DFT results

[rVV10] HfMoTe₄ in Pm: formation energy = -0.40 eV/atom
[AM05] NbSiC₂ in P6₃mc (remark: doubtful: it includes the strain energy of another functional's geometry): formation energy = 0.16 eV/atom
[r²SCAN] HfWN2 in P-6 (remark: doubtful: it includes the strain energy of another functional's geometry): formation energy = -1.19 eV/atom
[LAK] KAs₂ in Fd3̄m (remark: doubtful): formation energy = -0.07 eV/atom [expt.: KAs2 (phase not stated): formation enthalpy = -127.2 kJ/mol, or -0.4394 eV/atom (298 K)]
[GGA-PBEsol] Li₄SrSe₂Br₂ in P4/mmm: formation energy = -1.49 eV/atom
[PET-OMat-S (machine-learned potential)] NaMgGa₂Ge₂ in P3m1: formation energy = -0.09 eV/atom
[PW91] Cu₂SSe in P3m1: formation energy = -0.18 eV/atom
[GGA-PBE] CoFeNi₂ in P4mm: formation energy = -0.02 eV/atom
[GGA-PBE] spinel CdCr₂S₄, ferromagnetic configuration (remark: doubtful: it includes the strain energy of another functional's geometry): formation energy = -0.87 eV/atom
[LDA] ZrSiGe₂ in P3m1: formation energy = 0.35 eV/atom
[GGA-PBEsol] InGaTe3 in R32: formation energy = -0.15 eV/atom
[WC] NiAuAg2In2 in P3m1: formation energy = -0.02 eV/atom
[GGA-PBE] GeSnS2Se2 in P3m1 (remark: doubtful: it includes the strain energy of another functional's geometry): formation energy = -0.21 eV/atom
[PET-MAD-S 1.6 (machine-learned potential)] YGa₂Al₃N₆ in Cm: formation energy = -1.25 eV/atom
[r²SCAN] RbCuO in I4/mmm, relaxed from I4/m: formation energy = -1.08 eV/atom
[r²SCAN] RuNiCuAl3 in Amm2: formation energy = -0.60 eV/atom
[r²SCAN] Ta₃Ru₈Al in R3m: formation energy = -0.03 eV/atom
[WC] CoPtNi₂ in P4mm (remark: doubtful: it includes the strain energy of another functional's geometry): formation energy = 0.00 eV/atom
[PET-OMat-S (machine-learned potential)] Co₄HfZrSi₄ in Cmmm: formation energy = -0.78 eV/atom
[r²SCAN] Al₅P₂As₃ in Imm2: formation energy = -0.67 eV/atom
[LDA] SnVSeTe₃ in P3m1 (remark: doubtful: it includes the strain energy of another functional's geometry): formation energy = -0.12 eV/atom
[PET-OMat-S (machine-learned potential)] YScSi in I4/mmm: formation energy = -0.66 eV/atom
[optB88-vdW] ReSSe in P6̄m2 (remark: doubtful: it includes the strain energy of another functional's geometry): formation energy = -0.22 eV/atom
[GGA-PBE] Zn₃Ge₃As₄F₄ in Imm2: formation energy = -0.71 eV/atom
[MACE-MPA-0 (machine-learned potential)] Ru₄GeSi₃ in R3: formation energy = -0.56 eV/atom
[GGA-PBE] CoFe in P6̄m2 (remark: doubtful: a missing or small moment may come from starting with too little spin, or none): formation energy = 0.16 eV/atom
[GGA-PBE] Cd₂WMoO₈ in P2: formation energy = -1.82 eV/atom
[MACE-MPA-0 (machine-learned potential)] ScInGa₂O₆ in Cm (remark: doubtful: it relaxed to a cell whose proportions differ from the given one's by over 8%): formation energy = -2.27 eV/atom
[LAK] BaSrRuO4 in I4mm (remark: doubtful: it includes the strain energy of another functional's geometry): formation energy = -2.35 eV/atom
[GGA-PBE] Ni4GeSi3 in Pm: formation energy = -0.44 eV/atom
[GGA-PBE] Ga2Sb2S3Te3 in Cm (remark: doubtful: it includes the strain energy of another functional's geometry): formation energy = -0.27 eV/atom
[r²SCAN] ScInAlN₃ in Imm2 (remark: doubtful: it includes the strain energy of another functional's geometry): formation energy = -1.07 eV/atom